First-principles data

Formula	Symmetry	Case	Functional	Remark	Isotropic ⁷³Ge hyperfine constant [MHz]	b(⁷³Ge) (hyperfine tensor with A∥ = a + 2b) [MHz]
diamond-cubic Ge	Fd-3m	Au on Ge's site, at the measured lattice, charge -2, spin 1/2, about Cs symmetry, nucleus: Ge with 4 Ge at 2.45 to 2.46 Å, 7.94 Å from the atom with the most spin, mean of 2 alike	PBEsol on HSE06 geometries	not a gapped ground state in this method; sensitive to the k-mesh; the isotropic part lacks core polarization	-5.70	-0.99